DFT results

Calculations on neutral antisite Pd on the Zn sublattice in ScPdAuZn in F4̄3m (32-atom cell, chemical potentials of the pure elements) with HSE06 hybrid DFT (remark: doubtful: it includes the strain energy of another functional's geometry) yield a ΔE_f of -0.24 eV.
Calculations on a neutral Mn-on-Fe antisite in Mn2FeAl in F-43m (32-atom cell, from the pure elements) with r2SCAN+rVV10 yield a ΔE_f of -0.15 eV.
With DFT-LDA, we obtain for neutral antisite Zr on the Bi sublattice (site 2 of 2) in CaBi₂ZrO₆ in R3 (30-atom cell, chemical potentials of the pure elements) (remark: doubtful: it includes the strain energy of another functional's geometry) a ΔE_f of -4.46 eV.
Calculations on a neutral vacancy on the Si sublattice (site 2 of 3) in ordered Sn₀.₃₇₅Ge₀.₂₅Si₀.₃₇₅ in P3m1 (32-atom cell, chemical potentials of the pure elements) with DFT (PBEsol) yield a ΔE_f of 1.04 eV.
Calculations on a neutral In vacancy in FeNi2InC in P4/mmm (30-atom cell, from the pure elements) with DFT (PBEsol) (remark: not the ground state; doubtful) yield a ΔE_f of 2.27 eV.
Calculations on a neutral vacancy on the Al sublattice (site 1 of 2) in HgAl₂SeTe₃ in P1 (35-atom cell, chemical potentials of the pure elements) with revTPSS (remark: doubtful: it includes the strain energy of another functional's geometry) yield a ΔE_f of 2.63 eV.
Calculations on neutral antisite P on the Pt sublattice (11-fold site) in Pt₅CdP in P4/mmm (28-atom cell, chemical potentials of the pure elements) with r2SCAN+SOC (remark: doubtful: it includes the strain energy of another functional's geometry) yield a ΔE_f of 1.04 eV.
Calculations on a neutral vacancy on the Ir sublattice (site 1 of 2) in Ir₃Rh₅ in Pmm2 (32-atom supercell, Rh-rich conditions) with r2SCAN meta-GGA yield a ΔE_f of 1.85 eV.
With r2SCAN meta-GGA, we obtain for a neutral vacancy on the Au sublattice (site 4 of 4) in Pd₂Au₈Al in P1̄ (33-atom cell, chemical potentials of the pure elements) a ΔE_f of 0.42 eV.
Calculations on a neutral vacancy on the Cs sublattice in Cs₂BaI₄ in C2/m (28-atom cell, chemical potentials of the pure elements) with PBEsol+D3(BJ) (remark: doubtful: it includes the strain energy of another functional's geometry) yield a ΔE_f of 4.88 eV.
Calculations on neutral antisite Zn on the Ti sublattice in zinc fluorotitanate in Fm3̄m (32-atom cell, chemical potentials of the pure elements) with SevenNet-l3i5 (machine-learned potential) yield a ΔE_f of 10.49 eV.
With DFT (PBEsol), we obtain for neutral H in an interstitial position in Cu₇Al in Fm3̄m (32-atom supercell, Al-rich conditions) a ΔE_f of 0.31 eV.